## ZnAl2S4 in Pc
r2SCAN+rVV10 results
D_calc: 2.84 g/cc
cohesive energy per atom: 4.26 eV per atom
lab value: ZnAl2S4 (wurtzite, P63mc): density 2.65 g/cm³

## Cu2K2CsCl7 in Cmcm
r2SCAN+rVV10 results
site magnetic moment (max.): 0.34 μ_B
net magnetization: 0.00 T
unsigned degree of spin polarisation at EF: 98 %

## TmSmO2Cl2 in Pmma
DFT-PBE results
volume: 17.4 Å³/atom

## CoBaSiO4 in R3
r2SCAN+U results
calculated smallest direct gap: 3.40 eV

## CrAlCsF7 in Cmcm
a learned potential, harmonic, on a structure that the potential relaxed and DFT didn't results
frequency of the softest zone-centre optic mode with a machine-learning interatomic potential (negative when imaginary): 38 cm-1
highest Γ-point phonon frequency without LO-TO splitting (machine-learning potential): 715 cm-1
phonon ω_min over cell-doubling q (ML potential, < 0 if imaginary): -88 cm-1
most negative phonon frequency (MLIP, 0 if no imaginary modes): -88 cm-1
highest phonon wavenumber calculated with a machine-learning force field: 736 cm-1

## NiAgRb2F6 in Fm-3m
DFT-r2SCAN results
D_calc: 5.03 g/cc
energy above the lowest-energy combination of other phases: -21 meV atom⁻¹
cohesive energy per atom: 3.79 eV per atom
density of states at the Fermi level: 0.13 per eV per atom

## FeNb2B2H in P4/mbm
DFT-r2SCAN results
site magnetic moment (max.): 1.82 μ_B
net magnetization: 0.00 T
unsigned degree of spin polarisation at EF: 0.0 %
ferromagnetic stabilization energy relative to the lowest competing magnetic order: -46 meV per magnetic atom

## Mg2FeRuO6 in R3
r2SCAN+U results
ΔHf: -2.08 eV per atom

## CaCsCl3 in R-3c
an optimally tuned hybrid with spin-orbit coupling results
calculated band-gap energy: 9.04 eV

## Al3SbSe4 in P21/m
DD-r2SCANH with spin-orbit coupling results
calculated band-gap energy: 2.08 eV

## Cs2Rb7I9 in Amm2
DFT-r2SCAN results
volume: 58.0 Å³/atom

## CoLi2Cl4 in Cmmm
DFT-r2SCAN results
ΔHf: -1.62 eV per atom

## Re3As in Pm-3n, treated as non-magnetic
DFT-PBE results
ΔHf: 0.78 eV per atom

## KMgCl3 in P4/mbm
G0W0 with the Bethe-Salpeter equation (from r2SCAN) results
lowest direct excitonic transition energy from G₀W₀ and the Bethe–Salpeter equation: 7.53 eV
calculated exciton binding energy Eb accounted for in the optical band gap: 0.84 eV

## Mg2CaSb2 in P-3m1
diffusion Monte Carlo on cohesion (with LDA's fixed nodes) results
DMC cohesive energy: 2.89 eV per atom

## BiCaO2Br in I4mm
PBEsol, harmonic results
softest optical mode frequency at q = 0 in GGA-PBEsol (negative if unstable): 56 cm-1
highest Γ-point phonon frequency without LO-TO splitting (PBEsol): 460 cm-1
lowest cell-doubling zone-boundary phonon frequency from PBEsol (imaginary frequencies given as negative): 25 cm-1
largest imaginary phonon frequency from PBEsol (shown as negative, 0 if none): 0 cm-1
upper edge of the PBEsol phonon spectrum: 567 cm-1
⟨ωph⟩ from PBEsol: 235 cm-1